* AlN(0001) with every outermost Al singly capped (NH$_2$:NH$_3$ = 3:1), after adsorptive uptake of 8.0 HF nm⁻², 1.00 nm² supercell: r²SCAN+rVV10 (remark: from a provisional projection; the polar slab has an unscreened field) mean H-N ICOHP (added H bonded to 1 N) -8.84 eV, mean H-N bond order ICOBI (added H bonded to 1 N) 0.86
* amorphous SiO$_2$ surface with an OH density of 4.1 nm⁻², bis(ethylcyclopentadienyl)ruthenium adsorbed on a full inhibitor layer of trimethoxy(phenyl)silane (bound by SiPh(OMe)3 + H* → SiC8H11O2* + CH4O; 2.1 per nm²), at a gas pressure of 10 Pa, in a 1.45 nm² simulation cell: transition-state theory on r²SCAN+rVV10 (remark: not checked against measurements; one patch of a glass that a learned potential made; the slab has a lower form; with estimated vibrations) log10 of the equilibrium fractional coverage by the intact molecule, ignoring reactions (250 °C) -8.1